Within HSE06+D3, ZnGeC8O8N12H20Cl4 (P-1) is found to have a volume of 10.6 Å³/atom. Within r²SCAN, against HSE06's band edges, the point defect Mg_i in monoclinic La2Ti2O7 is found to have a deepest defect transition level, from the nearer of the VBM and CBM of 0.37 eV. Within r²SCAN+rVV10, Ag16Hg7TiSn8Se8S24 (Cm) is found to have a density of 5.75 g cm⁻³, an energy relative to competing phases of 59 meV per atom, an energy of cohesion of 3.19 eV per atom and a total density of states (TDOS) at E_F of 0.08 per eV per atom. Within DD-r²SCANH with spin-orbit coupling, Rb4HgSe3 (Cc) is found to have an energy by which the lowest direct gap exceeds the band gap with the DD-r2SCANH functional of 0.00 eV. Within DFT-r2SCAN, Pd7SnP2 (I4/mmm) is found to have a volume of 15.6 Å³/atom. Ti3Co2Ga3 (P-4m2) was studied in DFT-r2SCAN, where its modulus of elasticity in shear equals 70 GPa and its tensile modulus equals 179 GPa. ScHf3 (P63/mmc) (no spin) was studied in DFT-r2SCAN, where its calculated band gap equals 0.00 eV. CuBe2GaS4 (I-42m) was studied in HISS, where its calculated bandgap energy E_g from HISS equals 3.86 eV and its calculated difference between the lowest direct and fundamental band gaps (E_dir − E_g) in HISS equals 0.17 eV.